DFT results

We ran MACE-MPA-0 (machine-learned potential) on Ge$_{4}$TeS$_{3}$ (Pm$\bar{3}$m) and found that its volume per atom is 22.1 Å³ per atom. When a Ga$_{3}$As$_{2}$Sb(11$\bar{2}$0) slab (P3m1) (slab thickness = 8.2 Å) is calculated with DFT (PBEsol), the surface energy is 0.58 J/m2. When Zr$_{2}$BC$_{2}$ (Fmmm) is calculated with DFT (LDA), the electronic density of states near the Fermi level (within about 0.4 eV) is 0.326 states/eV per atom. We ran DFT (PBEsol) on a neutral P vacancy defect in Al$_{2}$Ga$_{2}$PSb$_{3}$ (R3m) (calculated in a cell of 32 atoms) and found that its mean outward relaxation of the nearest neighbours around the defect is -0.218 Å and its largest atomic shift in the host crystal is 0.886 Å.